First-principles data

1. rock-salt MgO, Gd-for-Mg substitution: r2SCAN with HSE06 band edges + a polaron self-interaction correction (remark: such peaks were too low in GaN; this method missed its lab check on levels) emission peak energy for radiative hole capture in charge state 0 4.82 eV
2. β-N$_{4}$Si$_{3}$, Rh-for-Si substitution: r2SCAN with HSE06 band edges (remark: such peaks were too low in GaN) vertical emission energy for radiative electron capture by the 0 state 2.70 eV
3. GaInO$_{4}$Zn [R3m], Ag interstitial defect: r2SCAN with HSE06 band edges (remark: a lower state may be missing; such peaks were too low in GaN) vertical emission energy for radiative electron capture by the +2 state 1.31 eV
4. α-GeSe [Pnma], Hf on Ge's site: r2SCAN+rVV10 with HSE06 band edges (remark: such peaks were too low in GaN) emission peak energy for radiative hole capture in charge state +1 0.60 eV
5. 3C-CSi [F$\bar{4}$3m], Pt-for-Si substitution: r2SCAN with HSE06 band edges (remark: such peaks were too low in GaN) vertical emission energy for radiative electron capture by the +2 state 1.03 eV
6. polar orthorhombic O$_{2}$Zr, Er-for-Zr substitution: r2SCAN with HSE06 band edges + a polaron self-interaction correction (remark: a charge may not be stable; such peaks were too low in GaN; this method missed its lab check on levels) vertical emission energy for radiative electron capture by the 0 state 3.72 eV
7. 2H-MoSe$_{2}$ [P6$_{3}$/mmc], Hf-for-Mo substitution: r2SCAN+rVV10 with HSE06 band edges (remark: such peaks were too low in GaN) emission peak energy for radiative hole capture in charge state -2 0.71 eV
8. hexagonal BN, Nb-for-B substitution: r2SCAN+rVV10 with HSE06 band edges (remark: such peaks were too low in GaN) emission peak energy for radiative hole capture in charge state 0 2.39 eV
9. B-O$_{5}$Ta$_{2}$, Cr-for-Ta substitution: r2SCAN with HSE06 band edges (remark: a charge may not be stable; such peaks were too low in GaN; this method missed its lab check on levels) vertical emission energy for radiative electron capture by the -1 state 1.33 eV
10. ordered Ga$_{0.125}$Al$_{0.875}$N [Cm], Sb-for-Ga substitution, alloy with an ordered atomic arrangement: r2SCAN with HSE06 band edges (remark: an unsure finite-size correction; a charge may not be stable; such peaks were too low in GaN) emission peak energy for radiative hole capture in charge state +1 2.13 eV
11. sapphire (Al$_{2}$O$_{3}$), N-for-O substitution: r2SCAN with HSE06 band edges (remark: such peaks were too low in GaN; this method missed its lab check on levels) vertical emission energy for radiative electron capture by the 0 state 3.59 eV
12. AsGeSe [Pnna], Cl interstitial defect: r2SCAN+rVV10 with HSE06 band edges (remark: a lower state may be missing; such peaks were too low in GaN) emission peak energy for radiative hole capture in charge state -1 0.75 eV
13. CN$_{4}$Si$_{2}$ [Aea2], Cl-for-N substitution, at the 8b Wyckoff position with 1 C nearest neighbours, average distance 1.21 Å: r2SCAN with HSE06 band edges (remark: such peaks were too low in GaN) vertical emission energy for radiative electron capture by the +2 state 2.06 eV
14. ferroelectric orthorhombic HfO$_{2}$, P-for-O substitution, lattice site of multiplicity 4 and Wyckoff letter a, bonded to 3 Hf and 1 O, bond lengths averaging 2.21 Å: r2SCAN with HSE06 band edges (remark: a charge may not be stable; such peaks were too low in GaN; this method missed its lab check on levels) emission peak energy for radiative hole capture in charge state -1 2.34 eV
15. hexagonal La$_{2}$O$_{3}$ [P$\bar{3}$m1], Ni-for-La substitution: r2SCAN with HSE06 band edges (remark: such peaks were too low in GaN; this method missed its lab check on levels) emission peak energy for radiative hole capture in charge state -2 2.10 eV
16. YAG (Al$_{5}$O$_{12}$Y$_{3}$), As interstitial defect: r2SCAN with HSE06 band edges (remark: a lower state may be missing; an unsure finite-size correction; such peaks were too low in GaN) vertical emission energy for radiative electron capture by the +5 state 1.86 eV
17. wurtzite CdSe, C interstitial defect: r2SCAN+rVV10 with HSE06 band edges (remark: a lower state may be missing; such peaks were too low in GaN) emission peak energy for radiative hole capture in charge state 0 0.60 eV
18. cubic Sc2O3 [Ia-3], interstitial C: r2SCAN with HSE06 band edges (remark: a lower state may be missing; an unsure finite-size correction; such peaks were too low in GaN) vertical emission energy for radiative electron capture by the +4 state 1.28 eV
19. ordered Hf$_{0.5}$Zr$_{0.5}$O$_{2}$ [P$\bar{1}$], Au-for-Hf substitution, alloy with an ordered atomic arrangement: r2SCAN with HSE06 band edges (remark: a charge may not be stable; such peaks were too low in GaN) emission peak energy for radiative hole capture in charge state -2 2.19 eV
20. rhombohedral FOY [R$\bar{3}$m], N-for-F substitution: r2SCAN with HSE06 band edges (remark: such peaks were too low in GaN) vertical emission energy for radiative electron capture by the -1 state 2.16 eV
21. low quartz (O$_{2}$Si), Na-for-Si substitution: r2SCAN with HSE06 band edges (remark: such peaks were too low in GaN) vertical emission energy for radiative electron capture by the 0 state 3.25 eV
22. w-AlN, Cl interstitial defect: r2SCAN with HSE06 band edges (remark: a lower state may be missing; not converged with the cell's size; such peaks were too low in GaN) emission peak energy for radiative hole capture in charge state -1 2.15 eV
23. alpha-AlF$_{3}$ [R$\bar{3}$c], Fe-for-Al substitution: r2SCAN with HSE06 band edges (remark: such peaks were too low in GaN; this method missed its lab check on levels) emission peak energy for radiative hole capture in charge state -1 5.31 eV
24. LiNbO3-type LiO$_{3}$Ta, Zn-for-Ta substitution: r2SCAN with HSE06 band edges + a polaron self-interaction correction (remark: such peaks were too low in GaN) vertical emission energy for radiative electron capture by the -2 state 2.32 eV